{"formula": "elementary step AlH2Cl* + * → AlHCl* + H* on RuAl(100) with Al termination", "xc": "r2SCAN+rVV10//rev-vdW-DF2", "remark": "this method puts whole depositions too far uphill", "ΔE of reaction with adsorbates at infinite separation [eV]": 0.92}